Formula  System  Theory  Remark  Result
clean (111) facet of Cu  reaction Hf(NMe2)4 → C8H23HfN4* + H* (by C-H scission; Hf(NMe2)4 = tetrakis(dimethylamido)hafnium) at a full inhibitor layer of acetic acid (bound by AcOH → C2H3O2* + ½ H2; 6.7 per nm²), less one molecule per cell,, A = 1.48 nm² per cell  rev-vdW-DF2//r²SCAN+rVV10  not checked against measurements  energy of the transition state with respect to the separated reactants 0.53 eV; activation energy E$_{a}$ referenced to the adsorbed state 1.13 eV
CH2CHNH2 adsorbed on Ni/Si-terminated NiSi(010) (axes b < a < c)  -  optB88-vdW//rev-vdW-DF2  the same calculation in rev-vdW-DF2 missed its lab check  chemisorption or physisorption energy (negative if bound) -2.34 eV; ΔE$_{f}$ (vs. CH$_{4}$(g), NH$_{3}$(g), H$_{2}$(g)) 0.42 eV
layered hexagonal (held flat) AlN with Sc on 50% of the cation sites  clamped to the wurtzite phase's (0001) plane at -3% biaxial strain, one quasi-random Al24Sc24N48 cell  r²SCAN+rVV10  not checked against measurements  relative energy with respect to the wurtzite film 249.3 meV per formula unit
non-crystalline InGaZnO$_{4}$ formed by cooling at 3 kelvin per picosecond  Zn atom (neighbours O at 1.94, 1.94, 1.99 and 2.05 Å; H at 2.13 Å; nearest metal Zn at 2.81 Å; 2.13 Å from the defect) at interstitial H (charge 0; as H on metal; nearest metals Zn at 1.8 Å, Zn at 2.1 Å, In at 2.6 Å, Zn at 2.8 Å and In at 3.1 Å)  HSE06 on r²SCAN geometries  a learned potential made the glass; the structure isn't a minimum in HSE06; the isotropic part lacks core polarization; this form is never the stable one in HSE06  Fermi contact term a$_{iso}$ for ⁶⁷Zn -26.6 MHz; ⁶⁷Zn hyperfine principal value (smallest in magnitude) -23.0 MHz; principal ⁶⁷Zn hyperfine coupling constant of intermediate magnitude -27.5 MHz; largest-magnitude ⁶⁷Zn A-tensor principal component -29.4 MHz